Calculated properties

Compound  System  Method  Remark  Result
single Ga-for-Al substitution 2.1 Å under the mixed Al–Ni termination of NiAl(110)  -  r²SCAN+rVV10 on rescaled rev-vdW-DF2 geometries  the same calculation in rev-vdW-DF2 missed its lab check on pure metals  substitution energy (Ga taken from gaseous GaH3 minus 3/2 H2, Al returned to solid Al) -0.99 eV; segregation energy (from the like site 4.2 Å deep, negative if this site is favored) 0.00 eV
tetragonal rutile SnO₂  point defect Liᵢ, in the lowest form on its migration path  PBEsol  not checked against measurements  lowest principal value of the elastic dipole (positive if it expands the crystal) (charge +1, Fermi level at the valence band top) 2.1 eV; middle principal value of the elastic dipole (positive if it expands the crystal) (charge +1, Fermi level at the valence band top) 5.7 eV; highest principal value of the elastic dipole (positive if it expands the crystal) (charge +1, Fermi level at the valence band top) 5.7 eV